HSEsol predicts that ZrSn2S2Se4 (space group P3m1) (-1.2% uniaxial strain along [0001]) has a calculated VBM–CBM gap of 1.17 eV.
GGA-PBEsol gives GaNbF6 (space group P312, trigonal) (under biaxial strain of +1.6% in the (0001) plane, other dimensions fixed) a strain energy of 0.495 meV per atom and a half-trace of the in-plane stress tensor (compression negative) of 0.259 GPa.
PBEsol+SOC gives CoSrSi6 (space group P4/mmm, tetragonal) (in the SrCoAl6 lattice) a calculated VBM–CBM gap of 0.00 eV.
GGA-PBEsol predicts that Mg2BiAsP2 (space group P1) has a directionally averaged hole effective mass (harmonic mean) of 0.412 mₑ, a shear modulus (VRH average) of 15.48 GPa, a Hill-averaged Young's modulus of 39.56 GPa, a max. Γ phonon freq. (computed cell) of 415.0 cm-1, a ν_VRH of 0.278 and a speed of sound (longitudinal, polycrystalline) of 3.300 km/s.
M06 gives ZnHgSe2 (space group I-42d, tetragonal) (in the CdZnSe2 lattice) a calculated Eg^dir of 1.651 eV.
LDA gives SrAl2Y (space group Fm-3m) a calculated VBM–CBM gap of 0.00 eV.
GGA-PBEsol gives In2CdGeO6 (space group R3, rhombohedral) (remark: doubtful) a direction-averaged optical dielectric constant of 5.059 and an orientationally averaged refractive index in the long-wavelength limit of 2.249.
GGA-PBEsol predicts that Bi2Te2O7 (space group C2/m) has a volume of 16.2 A^3/atom.